Computed values

trigonal La<sub>2</sub>O<sub>2</sub>S(0001) covered by orthorhombic BaAu<sub>2</sub>P<sub>4</sub>(001); r2SCAN+rVV10; closest atomic contact across the interface 1.68 angstrom
tetragonal ZnSnAs<sub>2</sub>(110) covered by cubic Ag(110); r2SCAN+rVV10; closest atomic contact across the interface 2.56 angstrom; interface dipole Δ -0.532 eV
orthorhombic P(010) covered by cubic Pd<sub>3</sub>Sn(110); r2SCAN+rVV10; closest atomic contact across the interface 2.33 angstrom; interface dipole Δ -0.246 eV
P63/mmc PtSb(10-10) on Pa-3 MgTe2(110); r2SCAN+rVV10; closest atomic contact across the interface 2.69 angstrom; interface dipole Δ -0.00775 eV
monoclinic Ca<sub>3</sub>WO<sub>6</sub>(010) covered by cubic YRh<sub>2</sub>(100); r2SCAN+rVV10; closest atomic contact across the interface 2.09 angstrom; interface dipole Δ 0.419 eV
Fm-3m Pd(100) on Pnma LaInO3(100); r2SCAN+rVV10; closest atomic contact across the interface 2.02 angstrom; interface dipole Δ 0.795 eV
hexagonal SrTa<sub>4</sub>O<sub>11</sub>(10-12) covered by tetragonal NbBO<sub>4</sub>(100); r2SCAN+rVV10; closest atomic contact across the interface 1.84 angstrom
Pm-3m BaSnO3(100) on Fd-3m Ge(100); r2SCAN+rVV10; closest atomic contact across the interface 1.98 angstrom; interface dipole Δ -0.932 eV